Task: estimate the PBEsol result for Mg3Zn2Se2Te3 (space group #160) (+3% biaxial strain parallel to (10-10)) (remark: without LO-TO splitting).
Answer: top optical phonon 301 cm⁻¹

Task: estimate the r²SCAN+rVV10 result for SrBi2O4 (space group #166).
Answer: lattice constant a 3.966 Å, lattice constant c 29.43 Å, density 7.078 g/cm³ and mean distance to the nearest neighbour 2.165 Å
When SrBi2O4 (C2/m) is measured, the density is 7.392 g/cm³ (from XRD lattice parameters).